When NdAg₂Zn₂(AsO₄)₃ (I4₁/acd, no. 142) is calculated with DFT (r2SCAN), the modulus of rigidity (G) is 42.4 GPa and the E is 114 GPa. We ran DFT (r2SCAN) on HfCuSi (I4/mmm, no. 139) and found that its modulus of rigidity (G) is 103 GPa and its E is 254 GPa. When PbHfV₂O₈ (P1̄, no. 2) is calculated with r2SCAN+U, the modulus of rigidity (G) is 40.5 GPa and the E is 108 GPa. When CrB-type NbB is calculated with DFT (r2SCAN), the modulus of rigidity (G) is 210 GPa and the E is 502 GPa. We ran r2SCAN+rVV10 on β-MnS and found that its modulus of rigidity (G) is 17 GPa and its E is 47 GPa. When TaNb₅InSn (Pmm2, no. 25) is calculated with DFT (r2SCAN), the modulus of rigidity (G) is 31 GPa and the E is 87 GPa. We ran DFT (r2SCAN) on Sr₂Pb (Pnma, no. 62) and found that its modulus of rigidity (G) is 15 GPa and its E is 38 GPa. When Pb₄MnTi₃O₁₂ (I4mm, no. 107) is calculated with DFT (r2SCAN), the modulus of rigidity (G) is 56 GPa and the E is 139 GPa. We ran DFT (r2SCAN) on Ba₂TiMoO₆ (Fm3̄m, no. 225) and found that its modulus of rigidity (G) is 101 GPa and its E is 256 GPa. When CaScAsF₂ (P6₃mc, no. 186) is calculated with DFT (r2SCAN), the modulus of rigidity (G) is 42 GPa and the E is 107 GPa. When CaY₃Te₄ (Pm3̄m, no. 221) is calculated with r2SCAN+rVV10, the modulus of rigidity (G) is 31 GPa and the E is 80 GPa. When NaAg₃NiPdO₆ (R3c, no. 161) is calculated with DFT (r2SCAN), the modulus of rigidity (G) is 35 GPa and the E is 97 GPa. When Ca₂O (P4₂/mnm, no. 136) is calculated with DFT (r2SCAN), the modulus of rigidity (G) is 26 GPa and the E is 67 GPa. We ran DFT (r2SCAN) on Cs4NiPdSbP3 (Imm2) and found that its modulus of rigidity (G) is 9 GPa and its E is 22 GPa. We ran r2SCAN+rVV10 on AlRuSbS₂ (Pca2₁, no. 29) and found that its modulus of rigidity (G) is 56 GPa and its E is 144 GPa. We ran DFT (r2SCAN) on LiLuAl4C4 (P-3m1) and found that its modulus of rigidity (G) is 107 GPa and its E is 246 GPa.